r2SCAN gives Rb6Ta5V5O28 (Pm) an atomic volume of 14.1 Å^3/atom. r2SCAN gives ordered Mg0.5Cd0.5BeS2 (Pc) a calculated density of 3.15 g/cm³, an energy above the convex hull of competing phases of 42 meV/atom and an energy of cohesion of 3.96 eV/atom. an optimally tuned hybrid (PBE-based) predicts that PbBe4TiO7 (P63mc) has a tuned fraction of short-range exact exchange of 25.8 % and a spread of the Wannier function used for tuning of 1.29 Å². r2SCAN+rVV10 gives CoSeZr (P4/nmm) (spin polarization neglected) a heat of formation of -0.59 eV/atom.